| formula | space group | theory | result |
|---|---|---|---|
| NaKCs₄Sb₂ | P-6m2, no. 187 | r2SCAN+rVV10 | average QTAIM atomic volume of Cs 44.1 Å^3; average QTAIM atomic volume of K 25.9 Å^3; average QTAIM atomic volume of Na 15.8 Å^3; average QTAIM atomic volume of Sb 73.8 Å^3 |
| OsNa₃N₂ | P2₁/c, no. 14 | r2SCAN | average QTAIM atomic volume of Na 9.6 Å^3; average QTAIM atomic volume of Os 29.9 Å^3; average QTAIM atomic volume of N 21.3 Å^3 |
| La2IrIn | P4/mmm | r2SCAN | average QTAIM atomic volume of La 22.8 Å^3; average QTAIM atomic volume of Ir 27.8 Å^3; average QTAIM atomic volume of In 35.4 Å^3 |
| Rh₅W | Amm2, no. 38 | r2SCAN | average QTAIM atomic volume of W 13.1 Å^3; average QTAIM atomic volume of Rh 14.2 Å^3 |
| Cs3SbO4 | Pnma | r2SCAN+rVV10 | average QTAIM atomic volume of Cs 35.4 Å^3; average QTAIM atomic volume of Sb 13.1 Å^3; average QTAIM atomic volume of O 19.1 Å^3 |
| USeBr | P-1, no. 2 | r2SCAN+rVV10 | average QTAIM atomic volume of U 22.8 Å^3; average QTAIM atomic volume of Se 33.4 Å^3; average QTAIM atomic volume of Br 34.8 Å^3 |
| TcSc₃Na₄O₈ | R-3m, no. 166 | r2SCAN | average QTAIM atomic volume of Na 7.8 Å^3; average QTAIM atomic volume of Sc 8.3 Å^3; average QTAIM atomic volume of Tc 12.9 Å^3; average QTAIM atomic volume of O 14.3 Å^3 |
| Rh₄Ag₃SrO₁₂ | Im-3, no. 204 | r2SCAN | average QTAIM atomic volume of Ag 13.4 Å^3; average QTAIM atomic volume of Sr 14.0 Å^3; average QTAIM atomic volume of Rh 11.0 Å^3; average QTAIM atomic volume of O 10.1 Å^3 |
| Ga₂Ru₂Ca₂C | C2/m, no. 12 | r2SCAN | average QTAIM atomic volume of Ca 13.8 Å^3; average QTAIM atomic volume of Ru 21.8 Å^3; average QTAIM atomic volume of Ga 21.7 Å^3; average QTAIM atomic volume of C 14.2 Å^3 |
| Sn₆Mn₆Pr | Immm, no. 71 | r2SCAN | average QTAIM atomic volume of Pr 21.1 Å^3; average QTAIM atomic volume of Mn 14.7 Å^3; average QTAIM atomic volume of Sn 25.2 Å^3 |
| Zn₉Sc₂Y | R-3m, no. 166 | r2SCAN | average QTAIM atomic volume of Y 16.5 Å^3; average QTAIM atomic volume of Sc 12.4 Å^3; average QTAIM atomic volume of Zn 17.5 Å^3 |
| SiTe₂ | Ibam, no. 72 | r2SCAN+rVV10 | average QTAIM atomic volume of Si 15.6 Å^3; average QTAIM atomic volume of Te 44.1 Å^3 |
| RhCo₄ | I4/m, no. 87 | r2SCAN | average QTAIM atomic volume of Co 10.8 Å^3; average QTAIM atomic volume of Rh 15.1 Å^3 |
| PuRbH₂Br₈ | P-1, no. 2 | r2SCAN+rVV10 | average QTAIM atomic volume of Rb 29.8 Å^3; average QTAIM atomic volume of Pu 17.9 Å^3; average QTAIM atomic volume of H 4.9 Å^3; average QTAIM atomic volume of Br 37.6 Å^3 |
| GaInAg₆ | P4/mmm, no. 123 | r2SCAN | average QTAIM atomic volume of Ag 17.9 Å^3; average QTAIM atomic volume of In 18.3 Å^3; average QTAIM atomic volume of Ga 15.8 Å^3 |
| PtRbP | P-6m2, no. 187 | r2SCAN+rVV10 | average QTAIM atomic volume of Rb 26.4 Å^3; average QTAIM atomic volume of Pt 27.3 Å^3; average QTAIM atomic volume of P 21.6 Å^3 |